Calculated properties

Crystal, Case, Theory, Remark, "log10 rate constant (cm3 molecule-1 s-1, 100 °C, high-P limit)", "log10 rate constant (cm3 molecule-1 s-1, 200 °C, high-P limit)", "log10 rate constant (cm3 molecule-1 s-1, 300 °C, high-P limit)", "log10 rate constant (cm3 molecule-1 s-1, 400 °C, high-P limit)"
gas-phase reaction CH3C(O)OH + cyclo[OSiH2OSiH2OSiH2] → CH3C(O)OSiH2OSiH2OSiH2OH, second reactant: a molecular model of a siloxane ring of three Si; surface modeled: silica, transition-state theory with Eckart tunneling on ωB97M-V//ωB97X-D3(BJ), not checked against measurements, -22.6, -21.0, -19.9, -19.1
"Co(CH₂CHCH₂)(CO)₂ + H₂ → CoH₂(CH₂CHCH₂)(CO)₂ (gas phase, oxidative addition)", -, transition-state theory with Eckart tunneling on CCSD(T)//ωB97X-D3(BJ), "the same calculation in ωB97M-V missed its lab check on rates; a large T1 diagnostic; may be far slower at low pressure; its basis overbinds saddles with such heavy atoms, so the barrier is probably too low", -14.9, -14.3, -13.9, -13.6
MoO₂Br + CH₃Br abstraction channel of the gas-phase MoO₂Br₂ + CH₃ reaction, -, transition-state theory with Eckart tunneling on r2SCAN-D4//ωB97X-D3(BJ), not checked against measurements, -20.8, -18.1, -16.5, -15.6
the gas-phase abstraction Rh(C2H4)2(acac) + CH3 → Rh(CH3C(O)CHC(CH2)O)(C2H4)2 + CH4, acac: acetylacetonate, transition-state theory with Eckart tunneling on PBE0-D3(BJ)//ωB97X-D3(BJ), not checked against measurements, -15.4, -14.9, -14.5, -14.2
abstraction SiH(CH₃)₃(g) + H(g) → Si(CH₃)₃(g) + H₂(g), -, transition-state theory with Eckart tunneling on PW6B95-D3(BJ)//ωB97X-D3(BJ), a lower saddle may exist, -10.8, -10.7, -10.6, -10.5
gas-phase formation of WO₂(CH₃O)Cl and HCl from WO₂Cl₂ and CH₃OH by protonolysis, -, transition-state theory with Eckart tunneling on r2SCAN-D4//ωB97X-D3(BJ), the same calculation in ωB97M-V missed its lab check on rates, -15.7, -15.4, -15.2, -15.0
gas-phase abstraction Ir(MeCp)(cod) + H → Ir(cyclo[CH2CH2CHCHCH2CHCHCH])(MeCp) + H2, "cod: 1,5-cyclooctadiene", transition-state theory with Eckart tunneling on ωB97M-V//ωB97X-D3(BJ), not checked against measurements, -12.9, -12.5, -12.1, -11.8
the gas-phase ligand exchange TiCl4 + SiH2I2 → TiCl3I + SiH2ClI, -, transition-state theory with Eckart tunneling on ωB97M-V//ωB97X-D3(BJ), not checked against measurements, -29.8, -26.7, -24.6, -23.1
gas-phase reaction SiH₃N(CH₃)₂ + Al(C₂H₅)₃ → SiH₂(CH₂CH₃)(N(CH₃)₂) + AlH(C₂H₅)₂, -, transition-state theory with Eckart tunneling on PW6B95-D3(BJ)//ωB97X-D3(BJ), not checked against measurements, -21.8, -20.7, -20.0, -19.4
gas-phase silylation Ir(acac)(cod) + SiH4 → Ir(SiH3)(cod) + Hacac, "Hacac: acetylacetone (enol), acac: acetylacetonate, cod: 1,5-cyclooctadiene", transition-state theory with Eckart tunneling on PW6B95-D3(BJ)//ωB97X-D3(BJ), "not checked against measurements; in ωB97M-V at 300 °C it's limited by the products' separation, so only an upper bound", -27.9, -23.2, -20.6, -19.2
gas-phase protolysis Mo(CH2CHCH2)Cp(CO)2 + CH3OH → Mo(CH2CHCH2)(CH3O)(CO)2 + CpH, -, transition-state theory with Eckart tunneling on r2SCAN-D4//ωB97X-D3(BJ), "the same calculation in ωB97M-V missed its lab check on rates; part of the path wasn't followed, so the barrier may be higher", -31.0, -27.5, -25.2, -23.5
the gas-phase silylation Ir(acac)(CO)2 + SiH4 → Ir(SiH3)(CO)2 + Hacac, "Hacac: acetylacetone (enol), acac: acetylacetonate", transition-state theory with Eckart tunneling on ωB97M-V//ωB97X-D3(BJ), not checked against measurements, -29.0, -25.4, -23.1, -21.4